Fr2Te5 [C2/m] by r²SCAN+rVV10 → ΔHf -0.65 eV atom⁻¹
CsNa3Pb4Br12 [Im-3] by r²SCAN+rVV10 → ΔHf -1.33 eV atom⁻¹
Ca3Ag8In [R3m] by DFT-r2SCAN → ΔHf -0.24 eV atom⁻¹
Cs3KCo2Br8 [P-3m1] by r²SCAN+U+rVV10 → ΔHf -1.45 eV atom⁻¹
G-phase Ta6Fe16Si7 by DFT-r2SCAN → ΔHf -0.31 eV atom⁻¹
Li2Sr3Zn2P4 [P-3m1] by DFT-r2SCAN → ΔHf -0.99 eV atom⁻¹
YbMgNi4 [F-43m] by DFT-r2SCAN → ΔHf -0.26 eV atom⁻¹
Mo2Ga [I4/mmm] by DFT-r2SCAN → ΔHf -0.08 eV atom⁻¹
Zr4O [Cmce] by DFT-r2SCAN → ΔHf -1.21 eV atom⁻¹
NiPdAuZn [F-43m] by DFT-r2SCAN → ΔHf -0.19 eV atom⁻¹
CaLaS2 [P4/mmm] by DFT-r2SCAN → ΔHf -2.40 eV atom⁻¹
MgTi2(PO4)3 [R-3c] by r²SCAN+U → ΔHf -2.87 eV atom⁻¹
Mg5WIr6 [Immm] by DFT-r2SCAN → ΔHf -0.42 eV atom⁻¹
RbBa2Nb3O10 [P4/mmm] by DFT-r2SCAN → ΔHf -3.04 eV atom⁻¹
KAg(NO3)2 [C2/c] by DFT-r2SCAN → ΔHf -0.66 eV atom⁻¹
CaYNi2Al4 [Amm2] by DFT-r2SCAN → ΔHf -0.58 eV atom⁻¹
LaPdAuGa2 [P4/nmm] by DFT-r2SCAN → ΔHf -0.82 eV atom⁻¹
SrNiNpS3 [Cmcm] by DFT-r2SCAN → ΔHf -1.80 eV atom⁻¹
ordered TlTe0.5S1.5 [Pnma] by r²SCAN+rVV10 → ΔHf -0.28 eV atom⁻¹
Sc5AuSb2 [Pbam] by DFT-r2SCAN → ΔHf -0.83 eV atom⁻¹
antiperovskite Fe3RhN [Pm-3m] by DFT-r2SCAN → ΔHf -0.14 eV atom⁻¹
YPtZn [Cmcm] by DFT-r2SCAN → ΔHf -1.01 eV atom⁻¹
Cs2RbPdF6 [I4/mmm] by DFT-r2SCAN → ΔHf -2.47 eV atom⁻¹
V4AuGaN2 [P-6m2] by DFT-r2SCAN → ΔHf -0.80 eV atom⁻¹
Sc2FeRu5Si2 [P4/mbm] by DFT-r2SCAN → ΔHf -0.59 eV atom⁻¹
V2Rh9Zn [P4/mmm] by DFT-r2SCAN → ΔHf -0.35 eV atom⁻¹
NH3 [P213] by r²SCAN+rVV10 → ΔHf -0.36 eV atom⁻¹
LaNiPdSnAs [P4/nmm] by DFT-r2SCAN → ΔHf -0.88 eV atom⁻¹
LaNpBr6 [P-6] by r²SCAN+rVV10 → ΔHf -2.10 eV atom⁻¹
Y3Fe2Ni4 [C2/m] by DFT-r2SCAN → ΔHf -0.25 eV atom⁻¹
Ti6NiIn2 [P-62m] by DFT-r2SCAN → ΔHf -0.22 eV atom⁻¹
ZnNiMnO(PO4)2 [Pnma] by r²SCAN+U → ΔHf -2.07 eV atom⁻¹